First-principles data

Q: What does PET-OMat-S (machine-learned potential) give for orthorhombic AuCs2Sb in Cmcm?
A: The bulk modulus is 13 GPa.

Task: estimate the PBEsol result for hexagonal SnInCa in P63/mmc (at 2 gigapascals).
Answer: density of states within about 0.2 eV of the Fermi level 0.342 states/eV per atom

Task: estimate the PBEsol+DMFT result for tetragonal ordered Co3Al0.5Ga0.5 in P4/mmm (under biaxial strain of -0.75% in the (110) plane).
Answer: largest lasting moment of a d shell in the paramagnet 0.857 μB, largest instantaneous moment of a d shell 1.604 μB and mass enhancement of the quasiparticles 2.038

Task: estimate the PBEsol result for Zr3Mo5 in Im-3m.
Answer: bulk modulus 189 GPa

Q: What does r2SCAN-L give for tetragonal CuPt4CoRu2 in P4/mmm (under biaxial strain of -0.5% in the (001) plane)?
A: The density of states within about 0.2 eV of the Fermi level is 0.960 states/eV per atom, the spin polarisation near the Fermi level is -17.85 % and the largest spin moment on one atom is 1.982 μB.

Task: estimate the HSE06 result for RbTaF6 in R-3m.
Answer: onset of strong absorption (10 per μm) 8.800 eV, reflectance at 589 nm 2.976 %, refractive index at 589 nm 1.417, extinction coefficient at 589 nm 0.000, refractive index at 193 nm 1.528 and extinction coefficient at 193 nm 0.000

Q: What does HSE06 give for tetragonal ordered Mg0.5Cd0.5S in P4/mmm (at 3 gigapascals)?
A: The calculated band gap is 1.2 eV.

Task: estimate the v2-sregTM result for tetragonal Ir4FeBa2Ge3 in P-4m2.
Answer: magnetic moment 0.4 μB per atom